Q: What does DFT-r2SCAN give for monoclinic CaK2Si4 in P2_1/m, no. 11 (ISPIN = 1)?
A: The atomic volume is 28 Å³ per atom.

Task: estimate the r²SCAN+U result for CsMnGaF6 in Imma.
Answer: formation energy per atom -3.0 eV atom⁻¹

Q: What does DFT-r2SCAN give for orthorhombic CeNb3O9 in Ima2, no. 46?
A: The total magnetic moment per atom is 0.0 μB per atom.

Task: estimate the DFT-HSE06 result for hexagonal NaTe in P6_3/mmc, no. 194 (ISPIN = 1).
Answer: calculated bandgap energy 0.0 eV

Q: What does the RPA on the volume (on PBEsol's orbitals) give for Ra2BaPtPo2 in P-3m1?
A: The RPA atomic volume is 42.60 Å³ per atom.

Task: estimate the rev-vdW-DF2 result for PdGa2I8 in C2/m.
Answer: formation energy per atom -0.4 eV atom⁻¹

Q: What does r²SCAN+rVV10 give for orthorhombic AlAuS2 in Fdd2, no. 43?
A: The D_calc is 5.66 g cm⁻³ and the cohesive energy of the solid is 4.14 eV atom⁻¹.

Q: What does DFT-PBEsol give for triclinic Br3Ca2O12 in P1, no. 1?
A: The maximum atomic magnetic moment μ_max is 0.28 μ_B.

Task: estimate the r²SCAN+rVV10 result for orthorhombic Br11CsNb4 in Pmma, no. 51.
Answer: formation energy per atom -1.2 eV atom⁻¹

Task: estimate the DFT-PBE result for orthorhombic CN4Si2 in Aea2, no. 41.
Answer: D_calc 2.17 g cm⁻³, energy above the lowest-energy combination of other phases 77 meV atom⁻¹ and cohesive energy of the solid 6.07 eV atom⁻¹

Task: estimate the DFT-r2SCAN result for triclinic ordered Ga2Se0.5S2.5 in P1, no. 1.
Answer: r2SCAN electronic dielectric constant 5.81

Q: What does r²SCAN+rVV10 give for Co2PtS3 in P63/mcm?
A: The maximum atomic magnetic moment μ_max is 1.63 μ_B, the spontaneous magnetization is 0.00 T, the absolute DOS spin polarization at EF is 0.0 % and the FM stabilisation energy against the most favourable competing order is -41 meV per magnetic atom.